Computed values

r2SCAN+rVV10 predicts that Ru(0001) on CuAlO2(01−12) (delafossite structure) (remark: this method failed a lab check: a work of adhesion's change between two substrates) has an ideal work of separation (W_sep) of 1.61 J/m2, a work of adhesion W_ad (at most 2γ_metal) of 1.61 J/m2 and a contact angle θ of 120 degrees. r2SCAN+rVV10 with HSE06 band edges predicts that silver(001)/baddeleyite-structured zirconia(111) has an n-type Schottky barrier height of 1.20 eV. r2SCAN gives a-Ti0.6Sn0.4O2 in contact with gallium nitride (remark: a learned potential made the glass) a density of the dielectric of 4.292 g/cm^3 and an electronic dielectric constant of the gate insulator of 4.113. r2SCAN+rVV10 predicts that NiAs-type rhodium monotelluride (10-10) on hexagonal Nb2AlC(0001) has a separation work of 3.47 J/m2, a minimum distance across the interface d_min of 2.50 angstrom and a contact potential of -0.03 eV. r2SCAN+rVV10 with HSE06 band edges gives a tetragonal titanium trialuminide (112) contact to wurtzite-derived Zn2PN3(100) (remark: this method failed a lab check: a barrier's change between two metals on one substrate) an n-type Schottky barrier height of 1.70 eV and a p-type Schottky barrier height of 2.52 eV. r2SCAN with HSE06 band edges predicts that tantalum carbide in contact with gallium arsenide (110) (remark: this method failed a lab check: a barrier's change between two contacts on one III–V crystal; this method failed a lab check: a barrier's change between two nitrides or other such compounds on Si or Ge) has an n-type Schottky barrier height of 0.17 eV and a p-type Schottky barrier height of 1.05 eV. r2SCAN+rVV10 with dielectric-dependent hybrid r2SCAN band edges gives the tetragonal InGaSb2(001) [zincblende (100)]/zinc-blende zinc telluride (100) interface, fit 2 (remark: not checked against measurements) a valence-band edge of InGaSb2 above that of ZnTe of 0.70 eV and a conduction-band edge of InGaSb2 above that of ZnTe of -1.55 eV. r2SCAN+rVV10 predicts that C2221 Y3TaO7(110) on P21/m V2O5(001) has a separation work of 0.45 J/m2, a minimum distance across the interface d_min of 2.34 angstrom and an interface dipole potential of -0.86 eV. r2SCAN+rVV10 with HSE06 band edges predicts that P-4m2 AlInAs2(112) [zincblende (110)] on F-43m BeTe(110) (remark: not checked against measurements) has a valence-band edge of AlInAs2 above that of BeTe of 0.20 eV and a conduction-band edge of AlInAs2 above that of BeTe of -0.79 eV. r2SCAN+rVV10 gives titanium dioxide (101) [I41/amd] on cubic gallium antimonide (110) a separation work of 0.27 J/m2, a minimum distance across the interface d_min of 1.86 angstrom and an interface dipole potential of 1.07 eV. r2SCAN+rVV10 gives cubic hafnium oxide (110) on cubic cadmium selenide (110) a separation work of 0.76 J/m2, a minimum distance across the interface d_min of 2.25 angstrom and an interface dipole potential of -1.65 eV. dielectric-dependent PBE0 gives a-Nb0.6Be0.4O1.63N0.18 in contact with gallium nitride (remark: a learned potential made the glass) a computed gate dielectric bandgap of 4.738 eV. r2SCAN+rVV10 gives AlB2-type yttrium disilicide (11-20) on rhombohedral copper gallium oxide (01-12) (remark: this method failed a lab check: work of separation) a separation work of 0.86 J/m2. r2SCAN gives the Be-for-Al or Be-for-Ga substitution at the heterointerface of AlAs on (001)-oriented GaAs (1.56×10¹⁴ per cm²) an energy change on moving the impurity from the main interface site to the Ga site in the bulk of GaAs of -0.06 eV, an energy with respect to the principal interfacial site when replacing Ga in the eighth atomic plane of GaAs of -0.05 eV, an energy of the Ga-site substitutional defect in the fourth atomic layer on the GaAs side, relative to the primary interface site of 0.00 eV, a relative energy (Ga site in the 2nd atomic layer of GaAs vs. main interface site) of 0.06 eV, an energy with respect to the main interfacial site when replacing aluminum in the first atomic layer of AlAs of 0.13 eV and an energy change on moving the impurity from the main interface site to the Al site in the bulk of AlAs of 0.34 eV. r2SCAN+rVV10 gives cubic lanthanum phosphide (100) on half-Heusler LiAlGe(100) a separation work of 1.48 J/m2, a minimum distance across the interface d_min of 2.34 angstrom and an interface dipole potential of -0.98 eV. r2SCAN+rVV10 predicts that the tetragonal zinc germanium phosphide (110)/tetragonal silver gallium sulfide (110) interface (remark: this method missed its lab check) has a valence-band edge of ZnGeP2 above that of AgGaS2 of 0.58 eV and a conduction-band edge of ZnGeP2 above that of AgGaS2 of 0.40 eV. r2SCAN+rVV10 gives hexagonal hafnium(0001) on hexagonal tantalum diboride (0001) a separation work of 7.37 J/m2, a minimum distance across the interface d_min of 2.45 angstrom and a contact potential of -1.58 eV. HSE06 + spin-orbit coupling gives Al0.875Ga0.125N/Al0.3125Ga0.6875N, pseudomorphic on GaN(0001) a conduction-band edge of Al0.3125Ga0.6875N above that of Al0.875Ga0.125N of -0.757 eV, a computed band gap of Al0.875Ga0.125N of 4.799 eV and a computed band gap of Al0.3125Ga0.6875N of 3.795 eV. r2SCAN+rVV10 gives P63/mmc BaAgP(0001) on P-3m1 SnSe2(0001) a separation work of 0.87 J/m2, a minimum distance across the interface d_min of 3.12 angstrom and an interface dipole potential of -3.66 eV. r2SCAN+rVV10 gives P63/mmc Mo2GaC(0001) on P42/mnm TaO2(110) a separation work of 2.99 J/m2, a minimum distance across the interface d_min of 1.97 angstrom and a contact potential of 0.48 eV. r2SCAN+rVV10 predicts that Fm-3m Cu(100) on Pmc21 ScAlN2(010) [wurtzite (10-10)] (remark: this method failed a lab check: work of separation) has a separation work of 2.11 J/m2. r2SCAN gives scandium monogermanide in contact with SiGe(110) a specific interface energy γ_i of 0.93 J/m2. r2SCAN+rVV10 gives Fm-3m Cu(111) on Fm-3m Ag(111) a separation work of 2.64 J/m2, a minimum distance across the interface d_min of 2.50 angstrom and a contact potential of 0.44 eV. r2SCAN+rVV10 with HSE06 band edges predicts that F-43m TiNiSn(110) on Pnma Sb2Se3(100) has a valence-band edge of TiNiSn above that of Sb2Se3 of 0.20 eV and a conduction-band edge of TiNiSn above that of Sb2Se3 of -0.54 eV.